| Compound | Space group | Case | Theory | Remark | Result |
|---|---|---|---|---|---|
| thermal ALD, film: MoSi2, starting surface: tetragonal MoSi2(112), Si-terminated, pulse sequence: MoF5, Si3H8 | - | doses: 10 Pa for 2 s then 100 Pa for 10 s, with 5 s purges | a mean-field microkinetic model on rev-vdW-DF2 (worse than guessing on published processes) | this model missed its lab check; growth from the precursor alone may be false; saturation is unsure, as dense layers rebuild the surface; by-products leave only because the model's crowding weakens their binding; unlimited, CVD-like growth from an endless supply of gas; the amount may depend on the film's assumed reach | net Mo growth per cycle (400 °C) 68 atoms/nm²; net Si growth per cycle (400 °C) 140 atoms/nm² |
| interstitial Al in amorphous Sc2O3 | - | charge +3, mean over cells | r2SCAN | not checked against measurements; a learned potential made the glass; a lower path may be missing | barrier to migrate 10 Å from its lowest site 3.88 eV |
| clean AlN (10-10) | - | reaction NH3(g) → NH2* + H* (dissociative adsorption; NH2 goes to the Al atom and H to the N atom) at two bonded surface atoms (bare Al and bare N), 1.23 nm² cell | HSE06-D3(BJ)//r2SCAN+rVV10 | not checked against measurements | adsorption energy before reaction (negative if bound) -1.96 eV; reaction energy (from the separated reactants to the product) -2.53 eV |
| the gas-phase reaction RuCp2 + Si(OH)(NH2)3 → Ru(OSi(NH2)3)Cp + CpH | - | second reactant: a molecular model of a silanol on nitride; surface modeled: silicon nitride | transition-state theory with Eckart tunneling on PBE0-D3(BJ)//ωB97X-D3(BJ) | not checked against measurements; another of the model's groups binds in the highest saddle, which may lie too low; part of the path wasn't followed, so the barrier may be higher | log10 of the rate constant in cm³ molecule⁻¹ s⁻¹ (100 °C, high-pressure limit) -38.2; log10 of the rate constant in cm³ molecule⁻¹ s⁻¹ (200 °C, high-pressure limit) -33.4; log10 of the rate constant in cm³ molecule⁻¹ s⁻¹ (300 °C, high-pressure limit) -30.2; log10 of the rate constant in cm³ molecule⁻¹ s⁻¹ (400 °C, high-pressure limit) -28.0 |
| the reaction Ir(CH2CHCH2)3* + H* → Ir(CH2CHCH2)2* + CH3CHCH2* on Si-terminated IrSi(011) (axes b < a < c) | - | - | harmonic transition-state theory on rev-vdW-DF2 | this method missed its lab check on barriers; DFT didn't follow the whole path | log10 of the forward rate constant in s⁻¹ (200 °C, per site at unit coverages) 2.9; log10 of the forward rate constant in s⁻¹ (300 °C, per site at unit coverages) 4.7; log10 of the forward rate constant in s⁻¹ (400 °C, per site at unit coverages) 6.1; log10 of the backward rate constant in s⁻¹ (300 °C, per site at unit coverages) -8.5 |
| amorphous-phase InGaZnO4 | - | O atom (neighbours Ga at 1.85 Å (which has 4 O), Ga at 1.86 Å (4 O), In at 2.13 Å (4 O); 2.95 Å from the defect) at an O vacancy (charge 0; the missing O was bonded to 3 In and 1 Ga; nearest metals In at 1.5 Å, In at 2.1 Å, Ga at 2.5 Å, In at 2.8 Å and Ga at 3.5 Å), 1 eV broadening, energy scale calibrated to ZnO's measured peak | LAK with a full core hole on r2SCAN geometries | such values missed their lab check; a learned potential made the glass | onset of the O K-edge absorption (where the cross-section reaches 0.25 Mb) 532.30 eV; centroid of the O K-edge absorption (over 528 to 548 eV) 538.77 eV; peak energy of the O K-edge absorption (1st of 4 peaks) 534.4 eV; peak energy of the O K-edge absorption (2nd of 4 peaks) 537.3 eV; peak energy of the O K-edge absorption (3rd of 4 peaks) 542.4 eV; peak energy of the O K-edge absorption (4th of 4 peaks) 546.2 eV |
| a free-standing (001) film of 6 cation layers cut from polar orthorhombic (Pca21) ZrO2 | - | polar axis c, with 4 H2O taken up on each face per 27 Å² cell, faces named by its polarization as cut | one-shot HSE06 on r2SCAN+rVV10 orbitals and geometries | not checked against measurements; the film left that phase as it relaxed, and what it became depends on the search; some molecules are loosely bound and turn easily; sensitive to the arrangement of H; the k-mesh can miss a band edge | ionisation energy (polarization's positive face) 6.14 eV; ionisation energy (polarization's negative face) 7.65 eV; electron affinity (polarization's positive face) 1.00 eV; electron affinity (polarization's negative face) 2.51 eV; calculated band gap (counting any surface states) 5.14 eV |
| aqueous cleavage of the B-O bond of B(OH)2-OPO(OH)2 (a cluster model of borophosphosilicate glass) by acid hydrolysis with H3O⁺ | - | 3 further explicit waters, etchant at 1 mol/L, an alternative to the lowest path found, associative path | ωB97M-V/C-PCM//B3LYP-D4 | this method missed its lab check; probably too high, as the hydronium must stay beside the bond | Gibbs energy barrier at 25 °C (largest rise from the reactants or any minimum reached first) 52.3 kJ/mol |
| KRh2P2 | I4/mmm, tetragonal | r2SCAN structure | r2SCAN + Boltzmann transport with a constant relaxation time | this method missed its lab check on Hall coefficients for a constant mean free path; a component's sign depends on the scattering that is assumed; so anisotropic that a polycrystal's value can lie far from the mean | ordinary weak-field Hall coefficient at 295 K (negative if electron-like) (field along a) 1.31 ×10⁻¹⁰ m³/C; ordinary weak-field Hall coefficient at 295 K (negative if electron-like) (field along c) -5.09 ×10⁻¹⁰ m³/C; ordinary weak-field Hall coefficient at 295 K (negative if electron-like) (averaged over directions) -0.821 ×10⁻¹⁰ m³/C |
| clean Co(0001) | - | reaction MoF6 → MoF5* + F*, 0.84 nm² cell | RPBE//r2SCAN+rVV10 | r2SCAN+rVV10 missed its lab check on barriers | activation barrier (from the adsorbed state) 1.06 eV; transition-state energy (relative to the separated reactants) 0.77 eV |
| the gas-phase insertion TaI5 + SiF2 → Ta(SiF2I)I4 | - | - | ωB97X-D3(BJ) | the bond is only partly broken in the product | Ta-I distance (broken bond, in the product) 3.06 Å; Ta-I Mayer bond order (broken bond, in the product) 0.48; Ta-Si distance (new bond in the product) 2.54 Å; Ta-Si Mayer bond order (new bond in the product) 0.94; Si-I distance (new bond in the product) 2.48 Å; Si-I Mayer bond order (new bond in the product) 0.92 |
| reaction Ir(cyclo[CCH2CH2CHCHCH2CH2CH])(MeCp)* → Ir(MeCp)* + cyclo[CCH2CH2CHCHCH2CH2CH]* on Ir(211) | - | - | r2SCAN+rVV10//rev-vdW-DF2 | the same calculation in rev-vdW-DF2 missed its lab check | activation barrier from the adsorbed reactant 0.05 eV |
| surface reaction HCOOH(ads) + O(ads) → HCOO(ads) + OH(ads) on Mo(111) | - | - | r2SCAN+rVV10//rev-vdW-DF2 | the same calculation in rev-vdW-DF2 missed its lab check | activation barrier from the separately adsorbed reactants 0.03 eV |
| layered hexagonal (held flat) AlN with Sc on 25% of the cation sites, with the dopants confined to every second basal plane | - | stress-free, Al36Sc12N48 cell | r2SCAN+rVV10 | - | mean Bader charge of Al 2.51 e; mean Bader charge of Sc 1.88 e; mean Bader charge of N -2.35 e |
| reaction Ru(PhEt)(chd)* → Ru(cyclo[CH2CHCHCHCHCH])(PhEt)* + H* on Ru(0001) precovered with 1.3 PhEt per nm² | - | 1.59 nm² cell, PhEt: ethylbenzene, chd: 1,3-cyclohexadiene | harmonic transition-state theory on r2SCAN+rVV10//rev-vdW-DF2 | the same calculation in rev-vdW-DF2 missed its lab check on clean surfaces' barriers; may be too fast, as any rise to the separated fragments isn't counted | log10 of the forward rate constant in s⁻¹ (200 °C) 5.4; log10 of the forward rate constant in s⁻¹ (300 °C) 6.7; log10 of the forward rate constant in s⁻¹ (400 °C) 7.7 |
| the gas-phase dissociative electron attachment e⁻ + FeI3 → FeI2 + I⁻ | - | - | r2SCAN-D4//ωB97X-D3(BJ) | not checked against measurements | thermochemical threshold energy at 0 K -1.09 eV |
| one Al atom on free-standing pristine monolayer 1H-MoS2 | - | - | r2SCAN+rVV10 | not checked against measurements | barrier to pass through the sheet from where it lands 3.46 eV |
| TiN (100), bare | - | MoO2Cl2 adsorbed on a full inhibitor layer of aniline (bound by aniline → C6H6N* + ½ H2; 4.5 per nm²), less one molecule per cell,, 1.78 nm² cell | r2SCAN+rVV10 | - | shortest distance from the molecule's Mo to the surface's N 2.10 Å; shortest distance from the molecule's O to the surface's Ti 1.85 Å; height of the precursor's Mo above the undisturbed layer's top heavy atom -3.6 Å; net Bader charge of the adsorbed molecule -1.25 e |
| single gas-phase pair of neutral Sr and Pb atoms | - | lowest electronic state found, head-on collision, by centre-of-mass energy | scalar-relativistic CCSD(T) | not checked against measurements | distance of closest approach (at 300 eV) 0.989 Å; distance of closest approach (at 1000 eV) 0.734 Å; distance of closest approach (at 3000 eV) 0.532 Å |
| prereaction adduct in the vapor-phase silylation TaBr5 + Si2H6 → Ta(SiH3)Br4 + SiH3Br | - | singlet | ωB97X-D3(BJ) | - | Ta-Br distance (bond that the reaction breaks) 2.47 Å; Ta-Br Mayer bond order (bond that the reaction breaks) 1.13; Si-Si distance (bond that the reaction breaks) 2.33 Å; Si-Si Mayer bond order (bond that the reaction breaks) 0.93; Ta-Si distance (bond that the reaction forms) 3.38 Å; Ta-Si Mayer bond order (bond that the reaction forms) 0.15 |
| B/P co-doped amorphous silica (3 B and 2 P per 14 Si, Si28B6P4O75 supercell) | - | reaction P=O + H2O → P(OH)-OH of one molecule with one P=O bond, at one 1.46 Å bond picked for a low product, with the attacked P bonded to 4 O, and the double bond's O to 1 P | rev-vdW-DF2 on r2SCAN+rVV10 geometries | not checked against measurements; the glass is a bond-switching model; other bonds change too | energy of the molecule beside the bond before it reacts (relative to the free gas and the empty glass) -0.90 eV |
| amorphous Si3N4 with 4.3 NH2 and 4.3 NH per nm² | - | (cyclopentadienyl)tris(dimethylamido)hafnium adsorbed on a full inhibitor layer of 2,2,6,6-tetramethyl-3,5-heptanedione (enol) (bound by Hthd + NH2* → C11H19O2* + NH3; 1.7 per nm²), 1.16 nm² cell, gas at 10 Pa | transition-state theory on ωB97M-V//r2SCAN+rVV10 | not checked against measurements; one patch of a glass that a learned potential made; the slab has a lower form; with estimated vibrations | log10 of the equilibrium fractional coverage by the intact molecule, ignoring reactions (250 °C) -7.8 |
| Bi-substituted Si3Ge (P-4m2, 4.17% of the Si sublattice, dopant concentration 1.5×10²¹ cm⁻³) | - | ordered alloy, periodic array of neutral dopants, site beside 2 Si and 2 Ge, at the undoped r2SCAN lattice, site symmetry mm2, no spin-orbit coupling | HSE06 on r2SCAN geometries | not checked against measurements; another form is close in energy, and other methods may prefer it; the sampled k-points may miss some valleys | Fermi level above the conduction band edge 0.463 eV |
| gas-phase reaction SiMe2(NMe2)2 + HF → SiMeF(NMe2)2 + CH4 | - | - | r2SCAN-D4//PBE0-D3(BJ) | not checked against measurements; the barrier from the reactants' complex may be much higher | activation enthalpy at 298 K (one step, from separated reactants) 114.6 kJ/mol |